crystal & system & theory & Bader charge of Hf (ground state) [e] & Bader charge of Hf (with the core hole, counting its charge) [e] \\
\hline
HfO$_{2}$($\bar{1}$11) (monoclinic, clean surface) & surface Hf atom (bonded to 6 O, and to N of the adsorbate; 1.3 Å below the adsorbate-free surface's top heavy atom) beside intact adsorbed NMe3, adsorbed at an areal density of 0.76/nm² & r2SCAN on r2SCAN+rVV10 geometries & 2.62 & 2.75 \\